Calculated properties

gas-phase ion-pair dissociation e⁻ + Ti(O)H2 → TiH2⁺ (rearranged) + O⁻ + e⁻; ωB97M-V//ωB97X-D3(BJ) (remark: not checked against measurements; unsure, as CCSD(T) disagrees); reaction threshold energy from thermochemistry at 0 K: 12.15 eV
free pair of neutral aluminum and silver atoms, lowest electronic state found, classical scattering by the repulsive part of the potential, by centre-of-mass energy; scalar-relativistic Hartree-Fock (remark: not checked against measurements); MTCS at 100 eV: 3.68 Å²; MTCS at 300 eV: 2.26 Å²; MTCS at 1000 eV: 1.12 Å²; MTCS at 3000 eV: 0.537 Å²
molecular O2 trapped interstitially in an amorphous In/Ga/Zn oxide, In:Ga:Zn = 2:3:1, at a site beside a void where it rests at charge 0 as a triplet O2 molecule, with O bonded to no metal, and O bonded to no metal, Fermi level at the conduction band minimum, against O2 gas; HISS (remark: a learned potential made the glass; not checked against measurements, and a related check on crystals missed; without dispersion; one site in one model); E_f (q = 0): 1.11 eV; E_f (q = -1): 0.28 eV; E_f (q = -2): -1.40 eV
substitutional chlorine on the sulfur sublattice of an unsupported 2H-WS2 monolayer at 4% tensile biaxial strain; rev-vdW-DF2 (remark: a shallow level, mostly set by the cell's size; depends on the cell's size; such values missed their lab check); trap level E_t − E_v (+/0): 0.59 eV; trap depth E_c − E_t (+/0): 0.41 eV; vacuum-referenced (+1/0) charge transition level: -5.14 eV
the gas-phase dissociative ionization e⁻ + AlH(NMe2)2 → Al(NMe2)2⁺ + H + 2 e⁻; r²SCAN-D4//ωB97X-D3(BJ) (remark: not checked against measurements); reaction threshold energy from thermochemistry at 0 K: 9.94 eV
monoclinic ordered Sc0.125Al0.875N [Cm], As_i, an ordered alloy; r²SCAN with HSE06 band edges (remark: a lower state may be missing; the host's gap may be too narrow); trap level E_t − E_v (+/0): 2.37 eV; trap depth E_c − E_t (+/0): 2.98 eV; trap level E_t − E_v (0/-): 3.64 eV; trap depth E_c − E_t (0/-): 1.70 eV
Al8Mo3 [C2/m], off-center Cl on Mo's site, the 2a Mo site, cell with β = 101°; LAK + defect scattering theory (remark: not checked against measurements; only the initial slope, as a whole at.% may add far less; may not be converged with the cell's size); Tr(Δρ_0)/(3c) (c → 0): 4950 μΩ cm per at.%
gas-phase reaction BCl2(OMe) → BCl2 + OMe; a collision-limit estimate on ωB97M(2)//PBE0-D3(BJ) (remark: not checked against measurements); upper-bound log10 k(p→∞) at 200 °C, with k in s⁻¹: -44.1; upper-bound log10 k(p→∞) at 300 °C, with k in s⁻¹: -33.2; upper-bound log10 k(p→∞) at 400 °C, with k in s⁻¹: -25.4